Formula & System & Functional & Remark & Bond dissociation energy at 0 K [eV] \\
\hline
the gas-phase dissociation In(iPr)3 → In(iPr)2 + iPr & - & ωB97M-V//ωB97X-D3(BJ) & not checked against measurements & 2.23 \\
the gas-phase dissociation Cu(acac)(CO) → Cu(CO) + acac & acac: acetylacetonato & ωB97M-V//ωB97X-D3(BJ) & not checked against measurements & 4.48 \\
F atom loss from gaseous IrHF2 to form IrHF & - & ωB97M-V//ωB97X-D3(BJ) & not checked against measurements; a ground state's spin is unsure & 4.69 \\
gas-phase dissociation Te(tBu)2 → Te(tBu) + tBu & - & B2GP-PLYP-D3(BJ)//ωB97X-D3(BJ) & not checked against measurements & 1.93 \\
the gas-phase dissociation GeO(OH) → Ge(OH) + O & - & PBE0-D3(BJ)//ωB97X-D3(BJ) & not checked against measurements & 4.06 \\
I atom loss from gaseous SiClBrI2 to form SiClBrI & - & ωB97M-V//ωB97X-D3(BJ) & not checked against measurements & 2.92 \\
Cl atom loss from gaseous Ti(GeH3)Cl3 to form Ti(GeH3)Cl2 & - & B2GP-PLYP-D3(BJ)//ωB97X-D3(BJ) & not checked against measurements & 4.41 \\
gas-phase dissociation AuMe(C2H4) → AuMe + C2H4 & - & ωB97M-V//ωB97X-D3(BJ) & not checked against measurements & 1.23 \\